First-principles data

Within r²SCAN, Ag₂Co₂La₇ (#65) is found to have a formation energy of 0.0 eV/atom.